Calculated properties

Sc₂MnRu₃Si₄ (#21) by LDA (remark: doubtful: it includes the strain energy of another functional's geometry) -> ΔE_mix vs. I4/mmm ScMn₂Si₂ and I4/mmm ScRu₂Si₂ 41.65 meV/atom